Relaxed structures from a DFT study of Y at the Σ7 (21-30)[0001] symmetric tilt grain boundary in hcp Ru

They can include metastable forms and reference structures, such as a clean host or a free molecule. Learned potentials proposed many of the starting structures, and made any amorphous part.

A periodic cell (Ru107Y), relaxed in r2SCAN with the first 16 atoms held:
108
Lattice="4.2623 7.1544 0 -4.2623 7.1544 0 0 0 24.4834" pbc="T T T"
Ru 1.066 2.713 0.559
Ru -1.065 4.311 0.594
Ru 1.066 9.867 0.559
Ru -1.065 11.465 0.594
Ru -3.196 7.284 0.99
Ru 1.066 7.285 0.99
Ru -1.065 8.839 1.774
Ru 3.197 8.84 1.774
Ru 1.066 2.329 22.514
Ru 1.066 9.484 22.514
Ru -1.065 6.449 23.426
Ru 3.197 6.448 23.426
Ru 1.066 4.989 23.677
Ru 1.066 12.144 23.677
Ru -1.065 8.812 23.876
Ru 3.197 8.812 23.876
Ru 1.066 4.816 2.061
Ru 1.066 11.969 2.063
Ru -1.066 6.3 2.329
Ru 3.199 6.3 2.329
Ru 1.066 2.236 3.124
Ru 1.066 9.391 3.125
Ru -1.066 3.786 3.294
Ru -1.065 10.941 3.294
Ru -3.196 6.847 3.82
Ru 1.066 6.848 3.811
Ru -1.062 8.362 4.282
Ru 3.195 8.363 4.281
Ru 1.066 4.295 4.764
Ru 1.067 11.45 4.764
Ru -1.064 5.837 5.022
Ru 3.197 5.837 5.022
Ru -3.196 8.88 5.722
Ru 1.066 8.881 5.732
Ru -1.066 3.26 5.971
Ru -1.064 10.415 5.971
Ru 1.066 6.35 6.501
Ru -3.196 6.351 6.501
Ru -1.065 7.868 6.913
Ru 3.198 7.869 6.913
Ru 1.066 3.794 7.418
Ru 1.066 10.949 7.433
Ru -1.068 5.326 7.652
Ru -1.061 12.48 7.652
Ru -3.196 8.397 8.389
Ru 1.066 8.392 8.39
Ru -1.068 2.769 8.655
Ru -1.062 9.924 8.654
Ru 1.066 5.822 9.066
Ru -3.195 5.854 9.085
Ru -1.051 7.362 9.575
Ru 3.183 7.361 9.574
Ru 1.066 3.279 10.112
Ru 1.067 10.424 10.13
Ru -1.078 4.817 10.246
Ru -1.052 11.971 10.246
Ru -3.196 7.994 11.126
Ru 1.067 7.923 11.237
Ru -1.067 2.263 11.382
Ru -1.063 9.417 11.382
Ru 1.067 5.503 11.51
Ru -3.196 5.558 11.602
Ru 1.067 2.929 12.81
Ru -1.177 4.514 12.785
Ru 1.066 10.064 12.828
Ru -0.954 11.668 12.785
Ru -1.328 7.195 12.952
Ru 3.459 7.196 12.95
Ru -3.196 5.538 14.012
Y 1.065 5.773 13.971
Ru -1.031 2.427 14.315
Ru -1.099 9.581 14.315
Ru -3.197 8.077 14.585
Ru 1.065 8.213 14.611
Ru -1.13 4.887 15.416
Ru -1.001 12.041 15.416
Ru 1.066 3.351 15.593
Ru 1.065 10.544 15.568
Ru -1.053 7.465 16.067
Ru 3.185 7.465 16.066
Ru -3.197 5.986 16.548
Ru 1.066 5.961 16.608
Ru -1.066 2.868 17.036
Ru -1.064 10.022 17.036
Ru -3.196 8.501 17.28
Ru 1.066 8.49 17.285
Ru -1.076 5.442 18.003
Ru 3.208 5.442 18.004
Ru 1.066 3.907 18.241
Ru 1.066 11.068 18.243
Ru -1.065 7.969 18.76
Ru 3.197 7.969 18.76
Ru 1.066 6.443 19.178
Ru -3.196 6.454 19.184
Ru -1.066 3.374 19.701
Ru -1.065 10.528 19.701
Ru 1.066 1.836 19.923
Ru 1.066 8.998 19.922
Ru -1.066 5.915 20.66
Ru 3.197 5.915 20.66
Ru 1.066 4.391 20.933
Ru 1.066 11.543 20.929
Ru -1.064 8.475 21.351
Ru 3.197 8.476 21.351
Ru -3.197 6.963 21.801
Ru 1.066 6.962 21.8
Ru -1.065 3.902 22.409
Ru -1.065 11.057 22.409

A slab (Ru107Y, net moment 3.1 μB), relaxed in r2SCAN with the first 16 atoms held:
108
Lattice="4.2623 7.1544 0 -4.2623 7.1544 0 0 0 36.46" pbc="T T F"
Ru 1.067 2.347 16.278
Ru 1.067 9.502 16.278
Ru -1.064 6.462 17.182
Ru 3.198 6.462 17.182
Ru 1.067 4.999 17.436
Ru 1.067 12.153 17.436
Ru -1.064 8.826 17.639
Ru 3.198 8.826 17.639
Ru 1.067 2.718 18.807
Ru -1.064 4.32 18.838
Ru 1.067 9.873 18.807
Ru -1.064 11.473 18.838
Ru -3.195 7.293 19.244
Ru 1.067 7.293 19.244
Ru -1.064 8.841 20.022
Ru 3.198 8.842 20.022
Y 1.067 2.59 6.205
Ru -1.154 4.456 6.517
Ru -0.975 11.611 6.517
Ru 1.067 9.992 6.731
Ru -1.051 6.948 7.33
Ru 3.185 6.947 7.33
Ru 1.067 5.413 7.558
Ru -3.195 5.475 7.59
Ru -1.078 2.352 8.136
Ru -1.05 9.506 8.137
Ru 1.067 7.975 8.421
Ru -3.195 7.975 8.463
Ru -1.063 4.923 9.031
Ru -1.066 12.077 9.031
Ru 1.067 3.42 9.329
Ru 1.067 10.565 9.306
Ru -1.058 7.467 9.907
Ru 3.192 7.466 9.907
Ru 1.067 5.943 10.212
Ru -3.195 5.954 10.231
Ru -1.065 2.874 10.795
Ru -1.064 10.028 10.795
Ru -3.195 8.496 11.062
Ru 1.067 8.498 11.069
Ru -1.065 5.437 11.724
Ru 3.199 5.437 11.724
Ru 1.067 3.902 11.974
Ru 1.067 11.062 11.984
Ru -1.064 7.976 12.539
Ru 3.198 7.976 12.539
Ru -3.195 6.45 12.917
Ru 1.067 6.453 12.911
Ru -1.065 3.385 13.449
Ru -1.064 10.539 13.449
Ru 1.067 1.853 13.687
Ru 1.067 9.002 13.685
Ru -1.064 5.926 14.391
Ru 3.198 5.926 14.391
Ru 1.067 4.4 14.68
Ru 1.067 11.557 14.684
Ru -1.065 8.487 15.119
Ru 3.198 8.488 15.119
Ru -3.195 6.971 15.553
Ru 1.067 6.97 15.551
Ru -1.064 3.914 16.165
Ru -1.065 11.069 16.164
Ru 1.067 4.815 20.315
Ru 1.067 11.969 20.315
Ru -1.064 6.302 20.596
Ru 3.198 6.302 20.596
Ru 1.067 2.236 21.374
Ru 1.067 9.39 21.374
Ru -1.064 3.785 21.546
Ru -1.064 10.939 21.546
Ru -3.195 6.845 22.091
Ru 1.067 6.845 22.091
Ru -1.064 8.362 22.531
Ru 3.198 8.362 22.531
Ru 1.067 4.295 23.026
Ru 1.067 11.45 23.026
Ru -1.064 5.835 23.304
Ru 3.198 5.834 23.304
Ru -3.195 8.877 23.977
Ru 1.067 8.877 23.977
Ru -1.064 3.265 24.227
Ru -1.064 10.42 24.227
Ru -3.195 6.338 24.779
Ru 1.067 6.338 24.779
Ru -1.064 7.86 25.15
Ru 3.198 7.86 25.15
Ru 1.067 3.783 25.695
Ru 1.067 10.938 25.695
Ru -1.064 5.309 25.961
Ru -1.064 12.463 25.961
Ru -3.195 8.409 26.614
Ru 1.067 8.409 26.614
Ru -1.064 2.784 26.908
Ru -1.064 9.939 26.908
Ru -3.195 5.825 27.437
Ru 1.067 5.825 27.437
Ru -1.064 7.34 27.794
Ru 3.198 7.34 27.794
Ru 1.067 3.287 28.35
Ru 1.067 10.441 28.35
Ru -1.064 4.813 28.642
Ru -1.064 11.967 28.643
Ru -3.195 7.731 29.193
Ru 1.067 7.731 29.193
Ru -1.064 2.219 29.443
Ru -1.064 9.374 29.443
Ru -3.195 5.5 29.958
Ru 1.067 5.5 29.958

A slab (Ru107Y, net moment 3.9 μB), relaxed in r2SCAN with the first 16 atoms held:
108
Lattice="4.2623 7.1544 0 -4.2623 7.1544 0 0 0 36.46" pbc="T T F"
Ru 1.067 2.347 16.278
Ru 1.067 9.502 16.278
Ru -1.064 6.462 17.182
Ru 3.198 6.462 17.182
Ru 1.067 4.999 17.436
Ru 1.067 12.153 17.436
Ru -1.064 8.826 17.639
Ru 3.198 8.826 17.639
Ru 1.067 2.718 18.807
Ru -1.064 4.32 18.838
Ru 1.067 9.873 18.807
Ru -1.064 11.473 18.838
Ru -3.195 7.293 19.244
Ru 1.067 7.293 19.244
Ru -1.064 8.841 20.022
Ru 3.198 8.842 20.022
Ru -1.064 4.443 6.504
Ru -1.064 11.597 6.504
Ru 1.067 2.883 6.757
Ru 1.067 10.037 6.758
Ru -1.064 6.93 7.323
Ru 3.198 6.93 7.323
Ru -3.195 5.443 7.581
Ru 1.067 5.443 7.581
Ru -1.064 2.341 8.143
Ru -1.064 9.495 8.143
Ru -3.195 8.003 8.432
Ru 1.067 8.004 8.432
Ru -1.064 4.934 9.028
Ru -1.064 12.088 9.028
Ru 1.067 3.41 9.304
Ru 1.067 10.565 9.304
Ru -1.064 7.469 9.899
Ru 3.198 7.469 9.899
Ru -3.195 5.951 10.222
Ru 1.067 5.951 10.222
Ru -1.064 2.875 10.799
Ru -1.064 10.03 10.799
Ru -3.195 8.494 11.066
Ru 1.067 8.494 11.066
Ru -1.064 5.438 11.723
Ru 3.198 5.438 11.724
Ru 1.067 3.908 11.99
Ru 1.067 11.062 11.99
Ru -1.064 7.978 12.539
Ru 3.198 7.979 12.538
Ru -3.195 6.455 12.911
Ru 1.067 6.455 12.911
Ru -1.064 3.386 13.449
Ru -1.064 10.541 13.449
Ru 1.067 1.854 13.683
Ru 1.067 9.008 13.683
Ru -1.064 5.929 14.391
Ru 3.198 5.928 14.391
Ru 1.067 4.403 14.684
Ru 1.067 11.557 14.684
Ru -1.064 8.488 15.116
Ru 3.198 8.488 15.116
Ru -3.196 6.971 15.552
Ru 1.067 6.971 15.552
Ru -1.064 3.916 16.169
Ru -1.064 11.071 16.168
Ru 1.068 4.814 20.32
Ru 1.065 11.968 20.32
Ru -1.064 6.302 20.595
Ru 3.198 6.301 20.597
Ru 1.067 2.238 21.375
Ru 1.067 9.392 21.375
Ru -1.064 3.786 21.549
Ru -1.064 10.937 21.554
Ru -3.193 6.846 22.086
Ru 1.065 6.846 22.086
Ru -1.064 8.363 22.53
Ru 3.198 8.363 22.524
Ru 1.069 4.296 23.028
Ru 1.065 11.45 23.028
Ru -1.064 5.834 23.302
Ru 3.198 5.837 23.3
Ru -3.195 8.88 23.976
Ru 1.066 8.88 23.976
Ru -1.064 3.267 24.232
Ru -1.064 10.416 24.241
Ru -3.195 6.34 24.779
Ru 1.067 6.34 24.779
Ru 3.198 7.869 25.135
Ru -1.064 7.865 25.163
Ru 1.07 3.785 25.702
Ru 1.063 10.939 25.702
Ru -1.065 5.312 25.969
Ru -1.065 12.464 25.961
Ru -3.186 8.421 26.619
Ru 1.057 8.421 26.619
Ru -1.065 2.776 26.909
Ru -1.065 9.932 26.904
Ru -3.172 5.826 27.425
Ru 1.043 5.826 27.425
Ru 3.198 7.328 27.727
Ru -1.065 7.35 27.793
Ru 1.048 3.279 28.364
Ru 1.085 10.433 28.364
Ru -1.065 12.009 28.639
Ru -1.065 4.812 28.672
Ru -3.325 7.728 29.18
Ru 1.195 7.728 29.18
Ru -1.065 2.234 29.465
Ru -3.206 5.496 29.948
Ru 1.077 5.496 29.948
Y -1.065 9.356 30.003

A slab (Ru107Y, net moment 6.8 μB), relaxed in r2SCAN with the first 16 atoms held:
108
Lattice="4.2623 7.1544 0 -4.2623 7.1544 0 0 0 36.46" pbc="T T F"
Ru 1.067 2.347 16.278
Ru 1.067 9.502 16.278
Ru -1.064 6.462 17.182
Ru 3.198 6.462 17.182
Ru 1.067 4.999 17.436
Ru 1.067 12.153 17.436
Ru -1.064 8.826 17.639
Ru 3.198 8.826 17.639
Ru 1.067 2.718 18.807
Ru -1.064 4.32 18.838
Ru 1.067 9.873 18.807
Ru -1.064 11.473 18.838
Ru -3.195 7.293 19.244
Ru 1.067 7.293 19.244
Ru -1.064 8.841 20.022
Ru 3.198 8.842 20.022
Ru -1.064 4.442 6.504
Ru -1.064 11.597 6.504
Ru 1.067 2.882 6.757
Ru 1.067 10.037 6.757
Ru -1.064 6.93 7.323
Ru 3.198 6.93 7.323
Ru -3.195 5.443 7.581
Ru 1.067 5.443 7.581
Ru -1.064 2.341 8.143
Ru -1.064 9.495 8.143
Ru -3.195 8.003 8.432
Ru 1.067 8.003 8.432
Ru -1.064 4.934 9.028
Ru -1.064 12.088 9.028
Ru 1.067 3.41 9.304
Ru 1.067 10.564 9.304
Ru -1.064 7.469 9.899
Ru 3.198 7.469 9.899
Ru -3.195 5.951 10.222
Ru 1.067 5.951 10.222
Ru -1.064 2.875 10.799
Ru -1.064 10.03 10.799
Ru -3.195 8.494 11.066
Ru 1.067 8.494 11.066
Ru -1.064 5.438 11.724
Ru 3.198 5.438 11.724
Ru 1.067 3.908 11.991
Ru 1.067 11.062 11.991
Ru -1.064 7.978 12.538
Ru 3.198 7.978 12.538
Ru -3.195 6.455 12.911
Ru 1.067 6.455 12.911
Ru -1.064 3.386 13.449
Ru -1.064 10.541 13.449
Ru 1.067 1.853 13.683
Ru 1.067 9.008 13.683
Ru -1.064 5.928 14.39
Ru 3.198 5.928 14.39
Ru 1.067 4.403 14.684
Ru 1.067 11.557 14.684
Ru -1.064 8.488 15.117
Ru 3.198 8.488 15.117
Ru -3.195 6.971 15.552
Ru 1.067 6.971 15.552
Ru -1.064 3.915 16.168
Ru -1.064 11.07 16.168
Ru 1.067 4.814 20.321
Ru 1.067 11.97 20.317
Ru -1.063 6.304 20.602
Ru 3.197 6.304 20.602
Ru 1.067 2.236 21.375
Ru 1.067 9.39 21.372
Ru -1.065 3.785 21.543
Ru -1.064 10.939 21.543
Ru -3.195 6.848 22.094
Ru 1.067 6.844 22.102
Ru -1.064 8.361 22.531
Ru 3.197 8.361 22.531
Ru 1.067 4.297 23.021
Ru 1.067 11.449 23.022
Ru -1.064 5.834 23.304
Ru 3.197 5.834 23.304
Ru -3.196 8.879 23.975
Ru 1.067 8.881 23.98
Ru -1.061 3.268 24.224
Ru -1.067 10.423 24.225
Ru -3.196 6.337 24.787
Ru 1.067 6.337 24.797
Ru -1.067 7.858 25.149
Ru 3.2 7.858 25.149
Ru 1.067 3.786 25.705
Ru 1.067 10.947 25.683
Ru -1.06 5.314 25.966
Ru -1.069 12.468 25.966
Ru -3.195 8.404 26.615
Ru 1.067 8.391 26.605
Ru -1.064 2.773 26.895
Ru -1.064 9.927 26.895
Ru -3.196 5.846 27.433
Ru 1.067 5.855 27.458
Ru -1.063 7.337 27.8
Ru 3.196 7.337 27.8
Ru 1.067 3.286 28.335
Ru 1.067 10.432 28.353
Ru -1.108 4.784 28.618
Ru -1.02 11.938 28.618
Ru -3.196 7.719 29.226
Ru 1.066 7.928 29.167
Ru -1.04 2.234 29.442
Ru -1.088 9.389 29.442
Ru -3.196 5.464 29.957
Y 1.067 5.368 30.365

A slab (Ru107Y, net moment 6.7 μB), relaxed in r2SCAN with the first 16 atoms held:
108
Lattice="4.2623 7.1544 0 -4.2623 7.1544 0 0 0 36.46" pbc="T T F"
Ru 1.067 2.347 16.278
Ru 1.067 9.502 16.278
Ru -1.064 6.462 17.182
Ru 3.198 6.462 17.182
Ru 1.067 4.999 17.436
Ru 1.067 12.153 17.436
Ru -1.064 8.826 17.639
Ru 3.198 8.826 17.639
Ru 1.067 2.718 18.807
Ru -1.064 4.32 18.838
Ru 1.067 9.873 18.807
Ru -1.064 11.473 18.838
Ru -3.195 7.293 19.244
Ru 1.067 7.293 19.244
Ru -1.064 8.841 20.022
Ru 3.198 8.842 20.022
Ru -1.064 4.396 6.495
Y 3.198 7.29 6.493
Ru -1.064 11.52 6.539
Ru 1.056 2.868 6.779
Ru 1.078 10.022 6.779
Ru -1.064 6.912 7.307
Ru -3.198 5.454 7.591
Ru 1.069 5.454 7.591
Ru -1.064 9.47 8.142
Ru -1.064 2.37 8.2
Ru -3.188 7.977 8.416
Ru 1.059 7.977 8.416
Ru -1.064 4.939 9.03
Ru -1.064 12.115 9.036
Ru 1.079 3.415 9.32
Ru 1.054 10.569 9.32
Ru -1.064 7.459 9.888
Ru 3.198 7.461 9.915
Ru -3.201 5.947 10.221
Ru 1.073 5.947 10.221
Ru -1.064 2.881 10.806
Ru -1.064 10.051 10.793
Ru -3.192 8.497 11.065
Ru 1.064 8.497 11.065
Ru -1.064 5.442 11.723
Ru 3.198 5.436 11.724
Ru 1.063 3.91 11.994
Ru 1.071 11.065 11.994
Ru -1.064 7.98 12.535
Ru 3.198 7.977 12.523
Ru -3.192 6.457 12.91
Ru 1.064 6.457 12.91
Ru -1.064 3.388 13.459
Ru -1.064 10.539 13.451
Ru 1.066 1.852 13.682
Ru 1.068 9.007 13.682
Ru -1.064 5.929 14.392
Ru 3.198 5.93 14.395
Ru 1.068 4.405 14.687
Ru 1.066 11.56 14.687
Ru -1.064 8.494 15.115
Ru 3.198 8.488 15.114
Ru -3.194 6.973 15.55
Ru 1.065 6.973 15.551
Ru -1.064 3.916 16.166
Ru -1.064 11.07 16.166
Ru 1.067 4.814 20.317
Ru 1.067 11.969 20.317
Ru -1.064 6.302 20.596
Ru 3.198 6.302 20.596
Ru 1.067 2.235 21.374
Ru 1.067 9.39 21.374
Ru -1.064 3.785 21.547
Ru -1.064 10.939 21.547
Ru -3.195 6.845 22.092
Ru 1.067 6.845 22.092
Ru -1.064 8.362 22.531
Ru 3.198 8.362 22.532
Ru 1.067 4.295 23.026
Ru 1.067 11.45 23.026
Ru -1.064 5.835 23.305
Ru 3.198 5.834 23.305
Ru -3.195 8.877 23.978
Ru 1.067 8.877 23.978
Ru -1.064 3.266 24.227
Ru -1.064 10.42 24.228
Ru -3.195 6.338 24.78
Ru 1.067 6.338 24.78
Ru -1.064 7.86 25.15
Ru 3.198 7.86 25.15
Ru 1.067 3.783 25.695
Ru 1.067 10.938 25.695
Ru -1.064 5.309 25.962
Ru -1.064 12.463 25.962
Ru -3.195 8.409 26.614
Ru 1.067 8.409 26.614
Ru -1.064 2.785 26.909
Ru -1.064 9.939 26.909
Ru -3.196 5.826 27.438
Ru 1.067 5.825 27.438
Ru -1.064 7.34 27.795
Ru 3.198 7.34 27.795
Ru 1.067 3.287 28.351
Ru 1.067 10.441 28.351
Ru -1.064 4.813 28.643
Ru -1.064 11.967 28.643
Ru -3.195 7.731 29.194
Ru 1.067 7.731 29.194
Ru -1.064 2.219 29.444
Ru -1.064 9.374 29.444
Ru -3.195 5.501 29.959
Ru 1.067 5.501 29.959
